Computed values

1. PtPb4 (P4/nbm, tetragonal): r²SCAN colour CIELAB (L*) 84, colour CIELAB (a*) 5, colour CIELAB (b*) 3, colour CIELAB (C*) 6
2. RbSc(SO4)2 (P-3m1, trigonal): HSE06 computed band gap 6.18 eV
3. Ca2Cu3As4 (Ibam, orthorhombic): r²SCAN field gradient Vzz (Ca) -0.15 ×10²¹ V/m², field gradient's asymmetry (Ca) 0.34, quadrupole coupling size (Ca) 0.148 MHz, highest NQR line (Ca) 0.031 MHz, field gradient Vzz (As) 20.4 ×10²¹ V/m², field gradient's asymmetry (As) 0.10
4. RbIrH2Cl8 (P-1, triclinic): r2SCAN+rVV10 shifted to the HSE06 gap computed onset above band gap 0.02 eV, onset of direct absorption at 10 per μm 1.23 eV, direct absorption at 589 nm 20 per μm, efficiency of an ideal solar cell 0.5 μm thick by direct absorption 31.7 %
5. Tb2ZrSe5 (Pnma, orthorhombic): r²SCAN hole mass (along c) 0.40 m_e, hole mass (along b) 0.70 m_e, hole mass (along a) 0.81 m_e
6. Pt2RhS4 (Imma, orthorhombic): r²SCAN mean Bader basin volume (Pt) 19.1 Å³, mean Bader basin volume (Rh) 13.8 Å³, mean Bader basin volume (S) 17.6 Å³
7. Na3SbO3 (I-43m): r2SCAN shifted to the HSE06 gap refractive index at long wavelengths 1.84, electronic permittivity 3.40, refractive index at 589 nm 1.92, Abbe number 15, onset of direct absorption at 1 per μm 4.12 eV, computed onset above band gap 0.03 eV
8. LiMnAs2O7 (P1): r2SCAN+U electron density of states mass 3.1 m_e, effective density of conduction states at 300 K 1.4e+20 per cm³, distance to the next conduction band of its spin 2.16 eV, hole mass 9.1 m_e, hole density of states mass 9.1 m_e, effective density of valence states at 300 K 6.9e+20 per cm³
9. AcCrO4Cl (C2/m, monoclinic): r²SCAN nearest neighbours (Cr–O) 1.61 Å, nearest neighbours (Ac–O) 2.55 Å, nearest neighbours (Ac–Cl) 2.92 Å
10. HfNi4Ir (F-43m, cubic): r²SCAN bulk modulus 235 GPa
11. Se (C2/c, monoclinic): r2SCAN+rVV10 hole mass (at 12° from the normal to the ab plane) 0.17 m_e, hole mass (along b) 0.46 m_e, hole mass (at 12° from a) 0.66 m_e [experiment: Se (trigonal, P3121): hole mass 1.4 m_e (density-of-states)]
12. Ti3B4 (Immm, orthorhombic): r²SCAN mean Bader charge (Ti) 1.39 e, mean Bader charge (B) -1.04 e